{"compound": "orthorhombic PdY2(001)", "space_group": "Pnma", "method": "DFT (r2SCAN)", "work function [eV]": 2.8}
{"compound": "Re3CO", "space_group": "P-3m1", "system": "(0001) surface", "method": "DFT (r2SCAN)", "work function [eV]": 6.5}
{"compound": "rhombohedral Pd4Sb(02-21)", "space_group": "R-3m", "method": "DFT (r2SCAN)", "work function [eV]": 4.8}
{"compound": "orthorhombic Ge2Zr(130)", "space_group": "Cmcm", "method": "DFT (r2SCAN)", "work function [eV]": 4.2}
{"compound": "YHfAu5", "space_group": "P4/nmm", "system": "(001) surface", "method": "DFT (r2SCAN)", "work function [eV]": 4.3}
{"compound": "orthorhombic Fe2NiSi5Tb2(101)", "space_group": "Ibam", "method": "DFT (r2SCAN)", "work function [eV]": 3.9}
{"compound": "monoclinic AuLaPtSn2(013)", "space_group": "P21/m", "method": "DFT (r2SCAN)", "work function [eV]": 4.1}
{"compound": "monoclinic Au4Zn(11-1)", "space_group": "C2/m", "method": "DFT (r2SCAN)", "work function [eV]": 4.9}
{"compound": "Sc7Ta8N16", "space_group": "R-3m", "system": "(0001) surface", "method": "DFT (r2SCAN)", "work function [eV]": 6.2}
{"compound": "cubic Ba2HfO6Ta(210)", "space_group": "Fm-3m", "method": "DFT (r2SCAN)", "work function [eV]": 1.8}
{"compound": "hexagonal MoN(10-13)", "space_group": "P63/mmc", "method": "DFT (r2SCAN)", "work function [eV]": 3.9, "measured": "MoN (phase not stated): work function 5.33 eV (capacitor top electrode material)"}
{"compound": "tetragonal AlGeRh2(001)", "space_group": "P4/mmm", "method": "DFT (r2SCAN)", "work function [eV]": 4.6}